compound  space group  case  theory  remark  result
Al-terminated θ-CuAl2(110) / 7 atomic planes of Ta-terminated rock-salt TaN(111) / Al-terminated θ-CuAl2(110) junction  -  bottom layer first, near-coincidence cell with 3, 7 and 3 surface unit cells, strain no more than 2.1%, twist angles between neighbouring crystals' close-packed directions θ_1 = 17°, θ_2 = 17°  r2SCAN meta-GGA  an idealized interface; a lower structure may exist  interlayer spacing (between the lower CuAl2 and the TaN) 2.27 Å; shortest Al-N distance (between the lower CuAl2 and the TaN) 3.50 Å; shortest Al-Ta distance (between the lower CuAl2 and the TaN) 2.78 Å; shortest Cu-N distance (between the lower CuAl2 and the TaN) 3.30 Å; shortest Cu-Ta distance (between the lower CuAl2 and the TaN) 2.55 Å
Ge(100)-(2×1):H with one H per dimer atom  -  etch step (*Ge)2(*GeH)GeH + H2(g) → (*Ge)2GeH2 + *GeH2 (H2 breaking the Ge-Ge dimer bond), cell area 1.28 nm²  transition-state theory on HSE06-D3(BJ)//r2SCAN+rVV10 with a ωB97M-V cluster correction  r2SCAN+rVV10 missed its lab check on barriers  log10 of the rate of crossing the barrier in s⁻¹ (from the gas at 1 Torr, per free site, 25 °C) -29.0; log10 of the rate of crossing the barrier in s⁻¹ (from the gas at 1 Torr, per free site, 250 °C) -14.1; log10 of the rate of crossing the barrier in s⁻¹ (from the gas at 1 Torr, per free site, 600 °C) -6.1
H-terminated Si(100)-(2×1), one H per surface dimer atom  -  reaction Si-H* + AcOH → Si-OAc* + H2 (AcOH = acetic acid), surface cell area 1.18 nm²  r2SCAN+rVV10  this method missed its lab check on barriers  activation barrier (from the adsorbed state) 1.10 eV; transition-state energy (relative to the separated reactants) 0.74 eV
monoclinic indium gallium zinc oxide (InGaZnO4)  P2/m  Mn(Ga), Ga and Zn ordered in rows, charge +2, spin 1, about Cs symmetry, nucleus: In with 6 O at 2.13 to 2.28 Å, 3.61 Å from the atom with the most spin, mean of 2 alike  DD-PBE0 on HSE06 geometries  the isotropic part lacks core polarization  isotropic ¹¹⁵In hyperfine coupling a 5.31 MHz; axial ¹¹⁵In hyperfine coupling b (A∥ = a + 2b) 1.28 MHz
the gas-phase dissociation HfCp2Cl2 → HfCpCl2 + Cp  -  -  r2SCAN-D4//ωB97X-D3(BJ)  not checked against measurements  bond dissociation energy at 0 K 3.72 eV
diffusion of the interstitial C along the Σ5 (310)[001] symmetric tilt grain boundary in L12 Al3Sc  -  -  DFT (PBEsol)  not checked against measurements  migration barrier (along [001]) 1.21 eV; migration barrier (along [1-30]) 1.92 eV; migration barrier in the easiest direction minus the bulk's -0.69 eV; migration barrier in the easiest direction minus the bulk's, plus the segregation energy -1.51 eV
antipolar orthorhombic (Pbca) HfO2 with Sr on 6.25% of the cation sites and compensating vacancies on 3.12% of the O sites, with the dopants filling adjacent cation planes in turn, normal to the polar phase's b axis  -  relaxed lattice, Hf30Sr2O62 simulation cell  r2SCAN meta-GGA  not checked against measurements  energy relative to the polar Pca21 phase -21.5 meV per formula unit
rutile TiO2 with 2 Ti replaced by Al and 1 oxygen vacancy in a supercell of 8 formula units  -  lowest-energy configuration found, (001) film under +2% biaxial strain, space group Cm, ideal rutile axes with a ≤ b, single domain at 0 K and constant strain  r2SCAN+rVV10 with PBEsol's Born charges and ε∞  this method missed its lab check; r2SCAN+rVV10 missed a lab check of how strain shifts anatase's soft mode; undoped rutile TiO2 comes out much too soft  polarization induced by 1 MV/cm (normal to the film, in the softer sense) 6.60 μC/cm²; energy density stored at 1 MV/cm (normal to the film, in the softer sense) 3.28 J/cm³
orthorhombic Ni3Si2  Cmcm  -  rev-vdW-DF2  not checked against measurements  harmonic free energy of formation at 200 °C -0.515 eV/atom; harmonic free energy of formation at 300 °C -0.518 eV/atom; harmonic free energy of formation at 400 °C -0.520 eV/atom
reaction Co(Me-amd)2* → Co(CH3NC(CH3)NCH2)(Me-amd)* + H* on Al/Co-terminated CoAl(110)  -  Me-amd: N,N'-dimethylacetamidinate  r2SCAN+rVV10//rev-vdW-DF2  this method puts whole depositions too far uphill; the energy of spin polarization is rev-vdW-DF2's; may be bound too weakly, as this method favours another spin; the slab's lower magnetic state isn't used  reaction energy (each species adsorbed separately) -0.28 eV
gas-phase dissociation Zr(SiMe3)Cl3 → Zr(SiMe3)Cl2 + Cl  -  -  PBE0-D3(BJ)//ωB97X-D3(BJ)  not checked against measurements  bond dissociation energy at 0 K 5.24 eV
gas-phase reaction Te(NMe2)2 + H2O → Te(NMe2)(OH) + HNMe2  -  -  ωB97M(2)//PBE0-D3(BJ)  not checked against measurements; the barrier from the reactants' complex may be much higher  activation enthalpy at 298 K (one step, from separated reactants) 37.3 kJ/mol
bare W(110)  -  reaction [C5H4N]* + Mo(NtBu)2(NMe2)2 → NMe2* + [C5H4N]Mo(NtBu)2(NMe2)* (Mo(NtBu)2(NMe2)2 = bis(tert-butylimido)bis(dimethylamido)molybdenum) at a full inhibitor layer of pyridine (bound by pyridine → C5H4N* + ½ H2; 4.7 per nm²), 1.48 nm² cell, gas at 10 Pa  transition-state theory on r2SCAN+rVV10  not checked against measurements; from a constrained structure, not a true saddle; with estimated vibrations  Arrhenius activation energy of the reaction from the adsorbed state (250 °C) 5.02 eV; log10 of the prefactor of the reaction from the adsorbed state in s⁻¹ (250 °C) 9.3; log10 of the rate constant of the reaction from the adsorbed state in s⁻¹ (250 °C) -39.1; log10 of the reaction probability per collision (250 °C) -52.7
α-cristobalite SiO2(101) with 4.9 single silanols per nm²  -  band of the bend of OH bonded to Hf and Si (mixed with the bend of OH bonded to Si; motion of the slab's own bonds; 2 modes per cell) at the reacting site after the step Hf-O-H* + SiH3(NiPr2) → Hf-O-SiH3* + HNiPr2 (earlier: HfCl4 binds at O-H and loses Cl as HCl, then H2O replaces the grafted group's Cl with OH, releasing HCl (three times)), 1.6 nm² cell  r2SCAN+rVV10  the product may have lower forms  share of the named motion in the band 39 %
tetragonal Pd8In2Se  P4/mmm  relaxed using the r2SCAN functional  r2SCAN + Boltzmann transport with a constant mean free path  this method missed its lab check  apparent carrier density from the size of the mean Hall coefficient at 295 K 1.20 ×10²² cm⁻³; Hall mobility at 295 K per nm of mean free path 1.85 cm²/(V s)
cubic ruthenium monosilicide (RuSi)  Pm-3m  at stoichiometry  RPBE + transition-state theory with r2SCAN vibrations  the same calculation in r2SCAN missed its lab check on diffusion in compounds; a lower path may exist  Arrhenius activation energy at 300 °C of the net-transport (not tracer) diffusivity of Ru 3.72 eV; log10 of the net-transport (not tracer) diffusivity of Ru in cm²/s at 100 °C -49.2; log10 of the net-transport (not tracer) diffusivity of Ru in cm²/s at 300 °C -31.7; log10 of the net-transport (not tracer) diffusivity of Ru in cm²/s at 400 °C -26.9
combined attack of HF and H3O⁺ on a Si(OSiH3)(OH)2-OSiH3 cluster representing SiO2 with Si–O bond rupture in aqueous medium  -  1 M pre-complexed etchant, +3 explicit H2O, associative route  ωB97M-V/SMD//B3LYP-D4  this method missed its lab check; the change with temperature is unreliable  Gibbs energy barrier at 80 °C (largest rise from the reactants or any minimum reached first) 80.0 kJ/mol; log10 of the Eyring rate per bond in s⁻¹ (80 °C, 1 mol/L of preassociated etchant) 1.0
the gas-phase protolysis GeCl4 + HCOOH → GeCl3OCHO + HCl  -  -  transition-state theory with Eckart tunneling on ωB97M-V//ωB97X-D3(BJ)  this method missed its lab check on rates  log10 of the rate constant in cm³ molecule⁻¹ s⁻¹ (100 °C, high-pressure limit) -24.9; log10 of the rate constant in cm³ molecule⁻¹ s⁻¹ (200 °C, high-pressure limit) -22.6; log10 of the rate constant in cm³ molecule⁻¹ s⁻¹ (300 °C, high-pressure limit) -21.1; log10 of the rate constant in cm³ molecule⁻¹ s⁻¹ (400 °C, high-pressure limit) -20.1
gas-phase reaction BiH2(OSiMe3) → BiH + SiMe3(OH)  -  -  PBE0-D3(BJ)  not checked against measurements; spin-orbit coupling is treated only roughly  reaction enthalpy at 298 K 9.8 kJ/mol; reaction entropy at 298 K and 1 bar 137 J/(mol K)
the reaction COOH* → CO2* + H* on Al-terminated Al3Ti(110)  -  -  optB88-vdW//rev-vdW-DF2  the same calculation in rev-vdW-DF2 missed its lab check; further bonds break past the saddle  activation barrier from the adsorbed reactant 0.64 eV
reaction HONO(g) + e⁻ → NO2⁺(g) + H(g) + 2e⁻  -  parent molecule: nitrous acid  r2SCAN-D4//ωB97X-D3(BJ)  -  thermochemical threshold energy at 0 K 12.61 eV
gaseous NiCl  -  -  ωB97X-D3(BJ)  -  dipole moment 5.60 D
h-boron nitride  P63/mmc  C(i)  r2SCAN+rVV10 with HSE06 band edges  a lower state may be missing; the host's gap may be too narrow  transition level above valence band (+1/0) 1.83 eV; transition level below conduction band (+1/0) 3.69 eV; transition level above valence band (0/-1) 2.18 eV; transition level below conduction band (0/-1) 3.33 eV; transition level above valence band (-1/-2) 3.93 eV; transition level below conduction band (-1/-2) 1.59 eV
the aqueous cleavage of the Si-O bond of Si(OH)3-OSi(OH)3 (a cluster model of SiO2) by HF with HCl  -  3 further explicit waters, etchant at 1 mol/L, its parts already together, associative path  LC-ωPBE-D3(BJ)/SMD//B3LYP-D4  this method missed its lab check; in ωB97M-V/SMD it lies below a neighboring minimum, so is no barrier from that side  Gibbs energy of the second transition state relative to the separated reactants (H transfer, 25 °C) 27.3 kJ/mol